trigonal VNbCN (space group P3m1), (11-20) surface plane, thickness t = 5.8 Å / SevenNet-0 (machine-learned potential) / surface energy: 2.04 J/m^2
rhombohedral InGaPAs (space group R3m), neutral indium-site vacancy (V_In), supercell size: 28 atoms / RPBE / computed E_LUMO − E_HOMO: 0.000 eV
monoclinic ZrO2 (space group P21/c), (0 0 1) surface plane, thickness t = 7.8 Å / HSE06@PBE / conduction band minimum below the vacuum level: 2.55 eV [measured: ZrO2 (phase not stated): electron affinity 2.4 eV]
tetragonal CuO (space group P42/mmc), (1 0 1) surface plane, thickness t = 10.0 Å / DFT (LDA) / work function: 5.72 eV [measured: CuO (tenorite, C2/c): work function 5.3 eV]
tetragonal Ti4CN3 (space group P4/mmm), neutral carbon self-interstitial (C_i), supercell size: 32 atoms / DFT-PBE / greatest distance moved by any host atom: 1.292 Å
Rb2CO3 (space group P63/mcm), (10-11) surface, 4.1 Å film / DFT-PBE / surface energy: 0.08 J/m^2
rhombohedral GeSb2Se4 (space group R3m), 2D sheet, 1L / rev-vdW-DF2 (remark: doubtful) / IP: 5.04 eV
monoclinic Bi3Sb (space group Cm), (0 1 0) surface plane, thickness t = 4.5 Å / DFT-PBE / mean nearest-neighbor separation: 3.041 Å / separation of the film's two opposite outermost atomic planes: 2.727 Å / smallest interatomic separation: 3.002 Å
Mg4SiGe (space group R-3m), (11-20) surface, 9.0 Å film / HSE06@PBE / computed energy gap: 0.89 eV
trigonal Ge3C (space group P3m1) / PBE+D3 / density of states within about 0.4 eV of the Fermi energy: 0.163 states/eV per atom
trigonal In2PSb (space group P3m1), (11-20) surface plane, thickness t = 8.9 Å / revPBE+D3(BJ) / conduction band minimum below the vacuum level: 3.61 eV
PtAsCu6 (space group Fm-3m), Cd substituting for Pt, 1 in 4 / DFT-PBE / density of states within about 0.4 eV of the Fermi energy: 0.377 states/eV per atom
monoclinic CdHgZnS3 (space group Cm), (0 1 0) surface plane, thickness t = 8.1 Å / HSE06@PBE / conduction band minimum below the vacuum level: 4.26 eV
L12 Pd3Fe, neutral iron-on-palladium antisite defect (Fe_Pd), palladium-rich, 32 atoms/cell / AM05 (remark: doubtful: it includes the strain energy of another functional's geometry) / formation enthalpy: 0.62 eV
α-GeTe (space group R3m), (11-20) surface, 10.4 Å film / DFT-PBEsol / conduction band minimum below the vacuum level: 4.26 eV [measured: GeTe (R3m): electron affinity 4.2 eV (2e+20 carriers per cm³, from Al-Al2O3-GeTe junction, tunnelling)]
trigonal Al3As2Sb (space group P3m1), (11-20) surface plane, thickness t = 10.3 Å / vdW-DF2 / conduction band minimum below the vacuum level: 4.31 eV
monoclinic Ge3Si11 (space group Cm), bismuth-on-germanium substitution (Bi_Ge) (site 2 of 3), 1/6 substitution / DFT (r2SCAN) / length of lattice vector a: 27.90 Å / unit cell dimension b: 3.901 Å / lattice parameter c: 5.533 Å / mean distance between the dopant and its 4 nearest neighbours: 2.673 Å / volume change per atom: 2.121 %
MgZn4S5 (space group R3m) / DFT-PBE / directional harmonic mean hole mass ⟨1/mh*⟩⁻¹: 0.477 m0
monoclinic Ag2InSn (space group P21/m), (0 1 0) surface plane, thickness t = 4.9 Å / PET-OMat-S (machine-learned potential) / surface energy: 0.41 J/m^2
hexagonal ZnSe, (0001) biaxial strain, ε∥ = +0.75% / DFT-PBEsol / length of lattice vector a: 4.009 Å / lattice parameter c: 6.510 Å [measured: unstrained ZnSe (wurtzite, P63mc): a = 3.996, c = 6.55 Å]
monoclinic Ni2PI (space group Cm), (0 1 0) surface plane, thickness t = 3.7 Å / SevenNet-0 (machine-learned potential) / surface energy: 0.35 J/m^2
rhombohedral InAlO3 (space group R3c) / PBE+D3 / computed energy gap: 2.50 eV
trigonal K2NaCl3 (space group P-3m1), lead-on-sodium substitution (Pb_Na), 1/4 substitution / revPBE / net spin magnetization integrated over the cell: 1 μ_B / maximum local spin moment: 0.626 μ_B
In2Al3P5 (space group Imm2), (100) surface, 6.0 Å film / RPBE+D3(BJ) / IP: 5.37 eV